DFT results

In2Ga3As5 in R3m, (11-20) surface, 4.1 Å film | r2SCAN+D3(BJ) (remark: doubtful: it includes the strain energy of another functional's geometry) | specific surface energy: 0.60 J m-2
TaMoS3Se in P3m1, neutral Mo vacancy, 24-atom cell | r2SCAN | DOS within ~0.4 eV of EF: 0.506 states/eV per atom
α-cadmium sulphate, (100) surface plane, film thickness 16.3 Å | r2SCANh+D4 | ionisation energy: 8.61 eV
AlNbN2Br2 in Pm, free-standing 2D crystal, 1 monolayer | HSE06@PBE | electron affinity: 3.76 eV
NbMoAs2 in P21/m | PET-MAD-S 1.6 (machine-learned potential) | average volume per atom: 17.2 Å³ per atom
ordered GaSb0.75As0.25 in P-43m | PBEsol | bulk modulus: 56 GPa
hafnium carbide (HfC), slab cut parallel to the (110) plane, thickness ~10 Å, N replacing the outermost C atoms | LDA | work function Φ: 3.30 eV
AlInO3 in R3c | PBE | calculated Eg: 2.28 eV
NbW in Cmmm, (100) surface, 6.4 Å film | PW91 | DOS within ~0.2 eV of EF: 1.816 states/eV per atom
K2TaNbO6 in P4/mmm, neutral H in an interstitial position (H_i), 30-atom simulation cell, with respect to the elemental phases | PBEsol | defect formation energy: 3.07 eV
Ba2CaB2O6 in C2/m, (100) surface, 4.2 Å film | HSE06@PBE | calculated lowest direct bandgap: 3.733 eV
MgYTl in P-62m, (10-10) surface plane, film thickness 13.1 Å | LDA | DOS within ~0.2 eV of EF: 0.653 states/eV per atom
CSi7 in P-4m2, substitutional P impurity at the C site (P_C), 1 out of 4 | r2SCAN (remark: doubtful) | energy of substitution: -1.99 eV
AuCd-type MoPt, (001) surface plane, film thickness 14.7 Å | PBEsol | nearest-neighbor distance averaged over all atoms: 2.700 Å | film thickness measured between the outermost atomic centers: 12.84 Å | minimum atomic pair distance r_min: 2.675 Å
LaBi2FeO6 in R3, Cd substituting for Bi (6-fold site), 1 in 6 | r2SCAN (remark: doubtful: the result may owe much to the strain of another method's geometry) | total spin moment ms of the cell: 12 μB
ordered AlP0.5Sb0.5 in R3m, (11-20) surface plane, film thickness 10.3 Å | HSE06 | calculated Eg: 0.92 eV
K6InAs3 in P21/m | PET-OMat-S (machine-learned potential) | VRH shear modulus G: 4.39 GPa | aggregate Young's modulus Y (VRH): 11.71 GPa | highest Γ-point phonon frequency of the simulation cell: 211.0 cm⁻¹ | ν (Hill average): 0.335 | aggregate compressional wave velocity VP: 2.539 km/s | transverse elastic wave velocity in the polycrystal: 1.264 km/s
Ba3HfTi2O9 in Pmm2 | PBE | cell parameter a: 4.094 Å | lattice parameter b: 12.16 Å | c: 4.201 Å
antimony triselenide (Sb2Se3) in Pnma, free-standing 2D crystal, 4 monolayers | PBE+D3(BJ) | nearest-neighbor distance averaged over all atoms: 2.685 Å | geometric thickness (center to center of the outermost atoms): 22.89 Å | avg. interlayer spacing: 5.890 Å
HfNi2Si2 in I4/mmm, (100) surface plane, film thickness 7.4 Å | PBE (remark: doubtful: it includes the strain energy of another functional's geometry) | specific surface energy: 2.20 J m-2
fcc silver | PBEsol (remark: doubtful) | DOS within ~0.4 eV of EF: 0.262 states/eV per atom
Y2Pt2BiSb in R3m, (11-20) surface plane, film thickness 9.4 Å | rVV10 (remark: doubtful: it includes the strain energy of another functional's geometry) | specific surface energy: 1.21 J m-2
TiMoSe2Te2 in P3m1, neutral Se-on-Mo antisite, 24-atom cell, from the pure elements | PET-OMAD-S (machine-learned potential) (remark: doubtful: it includes the strain energy of another functional's geometry) | defect formation energy: 3.60 eV
WSiC2 in P63mc, (11-20) surface plane, film thickness 4.6 Å | r2SCAN+SOC | work function Φ: 4.63 eV